DFT results

Formula, Space group, Case, Theory, Result
nickel manganese sulfide (NiMn₂S₄), "Imma, No. 74", (110) face, RPBE, DFT (RPBE) adsorption energy for C* 3.02 eV
potassium plutonium oxide (K₂PuO₄), "I4/mmm, No. 139", -, r2SCAN meta-GGA, E_f -2.48 eV/atom
FeTi15S32, C2, -, r2SCAN meta-GGA, crystal density 3.17 g/cm³; ΔE vs. competing phases 39 meV/atom; E_coh per atom 4.93 eV/atom; DOS at the Fermi level 0.03 per eV per atom
NaGeTaO5, C2/c, (110) surface, r2SCAN meta-GGA, valence band maximum below the vacuum level 6.99 eV
Y-Mg-Zn compound Y₃MgZn₄, "P4/mmm, No. 123", -, r²SCAN+rVV10, shear elastic modulus 37 GPa; E 93 GPa
tin niobium oxide (SnNb₂O₆), "Pnma, No. 62", -, r2SCAN meta-GGA, crystal density 5.42 g/cm³; ΔE vs. competing phases 63 meV/atom; E_coh per atom 6.21 eV/atom
FeCuAl, P4/nmm, -, r2SCAN meta-GGA, "RMS Fermi velocity vF,rms 5.77 10⁵ m/s; ωp,a 5.96 eV; intraband plasma frequency for b-axis polarisation 5.96 eV; intraband plasma frequency for c-axis polarisation 5.65 eV"
Ca₂FeTeO₆, "P2₁/c, No. 14", -, r²SCAN+U, free energy of adsorption ΔG_ads of OH 0.99 eV; overpotential for water oxidation to O₂ 0.89 V; ΔG_O* − ΔG_OH* 2.12 eV; absolute deviation of ΔG_O − ΔG_OH from 1.6 eV 0.52 eV
Cd₂SiS₄, "I4̄2m, No. 121", -, r2SCAN meta-GGA, average volume per atom 24.7 Å^3/atom
La2Y2O, P4/mmm, -, r²SCAN+rVV10, elongation of the Wulff shape 1.04; equilibrium morphology flatness 1; percentage area of the main crystallographic form in the equilibrium habit 30 %; Wulff-shape surface energy Σγ_hkl A_hkl/ΣA_hkl 1.14 J m⁻²; nanoparticle formation energy (size 5 nm) -1.023 eV/atom; sphericity of the Wulff shape 0.96
BiSbTeSe₂, "R3m, No. 160", -, "the study of doping limits (r²SCAN+rVV10, against HSE06's band edges)", "EC − EF at the n-type doping limit 0.09 eV; lowest Fermi level attainable by p-type doping, referenced to the VBM -0.25 eV"
Ga₁₇As₇O₄₂, "P1, No. 1", no spin, r²SCANh, computed band gap Eg 2.85 eV